Calculated properties

## PdAu (space group P2/m)
r2SCAN meta-GGA results
states at the Fermi level per eV per atom of its element (Pd 4d): 0.88
states at the Fermi level per eV per atom of its element (Au 5d): 0.15

## SrGa2Al2 (space group P4/nmm)
r2SCAN meta-GGA results
states at the Fermi level per eV per atom of its element (Sr 4d): 0.15
states at the Fermi level per eV per atom of its element (Ga 4s): 0.028
states at the Fermi level per eV per atom of its element (Ga 4p): 0.16
states at the Fermi level per eV per atom of its element (Al 3p): 0.13

## Ba5Pd2 (space group C2/c)
r2SCAN meta-GGA results
states at the Fermi level per eV per atom of its element (Ba 5d): 0.72
states at the Fermi level per eV per atom of its element (Pd 4d): 0.062

## YZnAl (space group Pnma)
r2SCAN meta-GGA results
states at the Fermi level per eV per atom of its element (Y 4d): 0.85
states at the Fermi level per eV per atom of its element (Zn 3d): 0.014
states at the Fermi level per eV per atom of its element (Al 3p): 0.27

## HfCrSi2 (space group Pbam)
r2SCAN meta-GGA results
states at the Fermi level per eV per atom of its element (Hf 5d): 0.43
states at the Fermi level per eV per atom of its element (Cr 3d): 0.90
states at the Fermi level per eV per atom of its element (Si 3p): 0.11

## SrNiHfS3 (space group P2_1/m)
r2SCAN meta-GGA results
states at the Fermi level per eV per atom of its element (Sr 4d): 0.057
states at the Fermi level per eV per atom of its element (Ni 3d): 0.38
states at the Fermi level per eV per atom of its element (Hf 5d): 0.21
states at the Fermi level per eV per atom of its element (S 3p): 0.056

## La8Zn2Sn (space group C2/m)
r2SCAN meta-GGA results
states at the Fermi level per eV per atom of its element (La 5d): 0.97
states at the Fermi level per eV per atom of its element (La 4f): 0.11
states at the Fermi level per eV per atom of its element (Zn 3d): 0.016
states at the Fermi level per eV per atom of its element (Sn 5s): 0.028
states at the Fermi level per eV per atom of its element (Sn 5p): 0.29

## LaRh2Sn4 (space group Pnma)
r2SCAN meta-GGA results
states at the Fermi level per eV per atom of its element (La 5d): 0.37
states at the Fermi level per eV per atom of its element (La 4f): 0.077
states at the Fermi level per eV per atom of its element (Rh 4d): 0.32
states at the Fermi level per eV per atom of its element (Sn 5s): 0.053
states at the Fermi level per eV per atom of its element (Sn 5p): 0.20

## La3Co2Si4 (space group C2/m)
r2SCAN meta-GGA results
states at the Fermi level per eV per atom of its element (La 5d): 0.53
states at the Fermi level per eV per atom of its element (La 4f): 0.074
states at the Fermi level per eV per atom of its element (Co 3d): 0.55
states at the Fermi level per eV per atom of its element (Si 3p): 0.16

## Sr2Au2Al3 (space group C2/m)
r2SCAN meta-GGA results
states at the Fermi level per eV per atom of its element (Sr 4d): 0.60
states at the Fermi level per eV per atom of its element (Au 5d): 0.10
states at the Fermi level per eV per atom of its element (Al 3p): 0.47

## Sc3AgGa2 (space group P4/mmm)
r2SCAN meta-GGA results
states at the Fermi level per eV per atom of its element (Sc 3d): 1.05
states at the Fermi level per eV per atom of its element (Ag 4d): 0.14
states at the Fermi level per eV per atom of its element (Ga 4s): 0.014
states at the Fermi level per eV per atom of its element (Ga 4p): 0.28

## ScMg2Au2 (space group Pmmn)
r2SCAN meta-GGA results
states at the Fermi level per eV per atom of its element (Sc 3d): 1.59
states at the Fermi level per eV per atom of its element (Au 5d): 0.067

## BaAuSnGe2 (space group I4mm)
r2SCAN meta-GGA results
states at the Fermi level per eV per atom of its element (Ba 5d): 0.14
states at the Fermi level per eV per atom of its element (Au 5d): 0.065
states at the Fermi level per eV per atom of its element (Sn 5s): 0.023
states at the Fermi level per eV per atom of its element (Sn 5p): 0.25
states at the Fermi level per eV per atom of its element (Ge 4s): 0.046
states at the Fermi level per eV per atom of its element (Ge 4p): 0.28

## Ta3VRu4 (space group Pmmm)
r2SCAN meta-GGA results
states at the Fermi level per eV per atom of its element (Ta 5d): 0.51
states at the Fermi level per eV per atom of its element (V 3d): 0.94
states at the Fermi level per eV per atom of its element (Ru 4d): 0.58

## SrPtGeSi (space group Cmcm)
r2SCAN meta-GGA results
states at the Fermi level per eV per atom of its element (Sr 4d): 0.35
states at the Fermi level per eV per atom of its element (Pt 5d): 0.26
states at the Fermi level per eV per atom of its element (Ge 4s): 0.064
states at the Fermi level per eV per atom of its element (Ge 4p): 0.37
states at the Fermi level per eV per atom of its element (Si 3p): 0.37

## Sr2MgPd4In3 (space group P-4m2)
r2SCAN meta-GGA results
states at the Fermi level per eV per atom of its element (Sr 4d): 0.45
states at the Fermi level per eV per atom of its element (Pd 4d): 0.20
states at the Fermi level per eV per atom of its element (In 5s): 0.078
states at the Fermi level per eV per atom of its element (In 5p): 0.68

## Au2Zn3Sn2 (space group P6_3/mmc)
r2SCAN meta-GGA results
states at the Fermi level per eV per atom of its element (Au 5d): 0.11
states at the Fermi level per eV per atom of its element (Zn 3d): 0.006
states at the Fermi level per eV per atom of its element (Sn 5s): 0.14
states at the Fermi level per eV per atom of its element (Sn 5p): 0.50

## Dy5S7 (space group C2/m)
r2SCAN meta-GGA results
states at the Fermi level per eV per atom of its element (Dy 5d): 0.22
states at the Fermi level per eV per atom of its element (S 3p): 0.020

## ordered CuSe0.25S0.75 (space group Pmn2_1)
r2SCAN meta-GGA results
states at the Fermi level per eV per atom of its element (Cu 3d): 0.57
states at the Fermi level per eV per atom of its element (Se 4p): 1.02
states at the Fermi level per eV per atom of its element (S 3p): 0.81

## CrSbS2 (space group Pc)
r2SCAN+rVV10 results
states at the Fermi level per eV per atom of its element (Cr 3d): 0.065
states at the Fermi level per eV per atom of its element (Sb 5s): 0.050
states at the Fermi level per eV per atom of its element (Sb 5p): 0.43
states at the Fermi level per eV per atom of its element (S 3p): 0.029

## VWMo2 (space group P4/mmm)
r2SCAN meta-GGA results
states at the Fermi level per eV per atom of its element (V 3d): 0.44
states at the Fermi level per eV per atom of its element (W 5d): 0.25
states at the Fermi level per eV per atom of its element (Mo 4d): 0.37

## Fe4Ni15Ru (space group P4/mmm)
r2SCAN meta-GGA results
states at the Fermi level per eV per atom of its element (Fe 3d): 0.30
states at the Fermi level per eV per atom of its element (Ni 3d): 0.66
states at the Fermi level per eV per atom of its element (Ru 4d): 0.66

## Co4ZnGa5 (space group P4/mmm)
r2SCAN meta-GGA results
states at the Fermi level per eV per atom of its element (Co 3d): 0.41
states at the Fermi level per eV per atom of its element (Zn 3d): 0.008
states at the Fermi level per eV per atom of its element (Ga 4s): 0.027
states at the Fermi level per eV per atom of its element (Ga 4p): 0.12

## CaPd6Pt6 (space group Immm)
r2SCAN meta-GGA results
states at the Fermi level per eV per atom of its element (Ca 3d): 0.10
states at the Fermi level per eV per atom of its element (Pd 4d): 0.99
states at the Fermi level per eV per atom of its element (Pt 5d): 1.13

## Sr2MgIr2 (space group Immm)
r2SCAN meta-GGA results
states at the Fermi level per eV per atom of its element (Sr 4d): 0.26
states at the Fermi level per eV per atom of its element (Ir 5d): 0.74

## Y3Co7Cu2 (space group R-3m)
r2SCAN meta-GGA results
states at the Fermi level per eV per atom of its element (Y 4d): 0.43
states at the Fermi level per eV per atom of its element (Co 3d): 0.41
states at the Fermi level per eV per atom of its element (Cu 3d): 0.074

## RuB (space group P-6m2)
r2SCAN meta-GGA results
states at the Fermi level per eV per atom of its element (Ru 4d): 0.42
states at the Fermi level per eV per atom of its element (B 2p): 0.065

## Sr2MgNi3Ge4 (space group P-4m2)
r2SCAN meta-GGA results
states at the Fermi level per eV per atom of its element (Sr 4d): 0.37
states at the Fermi level per eV per atom of its element (Ni 3d): 0.61
states at the Fermi level per eV per atom of its element (Ge 4s): 0.036
states at the Fermi level per eV per atom of its element (Ge 4p): 0.47

## Ir2Ga2Si (space group P-3m1)
r2SCAN meta-GGA results
states at the Fermi level per eV per atom of its element (Ir 5d): 0.46
states at the Fermi level per eV per atom of its element (Ga 4s): 0.058
states at the Fermi level per eV per atom of its element (Ga 4p): 0.19
states at the Fermi level per eV per atom of its element (Si 3p): 0.20

## VMnAl2 (space group F-43m)
r2SCAN meta-GGA results
states at the Fermi level per eV per atom of its element (V 3d): 0.69
states at the Fermi level per eV per atom of its element (Mn 3d): 0.58
states at the Fermi level per eV per atom of its element (Al 3p): 0.21

## Sc6SnSe3 (space group P21/m)
r2SCAN meta-GGA results
states at the Fermi level per eV per atom of its element (Sc 3d): 0.99
states at the Fermi level per eV per atom of its element (Sn 5s): 0.007
states at the Fermi level per eV per atom of its element (Sn 5p): 0.14
states at the Fermi level per eV per atom of its element (Se 4p): 0.052

## EuV2O2F8 (space group P-1)
r2SCAN+rVV10 results
states at the Fermi level per eV per atom of its element (Eu 5d): 0.062
states at the Fermi level per eV per atom of its element (Eu 4f): 2.75
states at the Fermi level per eV per atom of its element (V 3d): 2.40
states at the Fermi level per eV per atom of its element (O 2p): 0.003
states at the Fermi level per eV per atom of its element (F 2p): 0.12